DFT results

## RbBa5Sn2Bi (space group Amm2)
r2SCAN+rVV10 results
magnetic moment: 0.00 μB per atom

## NbReO6 (space group P1)
r2SCAN+U results
magnetic moment: 0.00 μB per atom

## ScVBO4 (space group Pnma)
r2SCAN results
magnetic moment: 0.00 μB per atom

## La2YWN5 (space group Fmmm)
r2SCAN+rVV10 results
magnetic moment: 0.00 μB per atom